Computed values

| formula | space group | system | method | result |
|---|---|---|---|---|
| MoPt4 | #87 | -1% biaxial strain in the (001) plane | MEAM (force field) | energy relative to the unstrained cell 2.751 meV/atom; mean in-plane stress, positive in tension -3.043 GPa |
| CaMgZnAl | F-43m | - | WC | density of states within about 0.2 eV of the Fermi level 0.315 states/eV per atom; mean Fermi velocity 9.134 10⁵ m/s |